{"formula": "Al₁₁LaMnO₁₉", "sg": "P6₃mc, No. 186", "xc": "HSE06 hybrid DFT", "calculated E_gap [eV]": 5.1}
{"formula": "Ce₃Cs₃S₈Sn", "sg": "R3̄m, No. 166", "xc": "HSE06 hybrid DFT", "calculated E_gap [eV]": 0.7}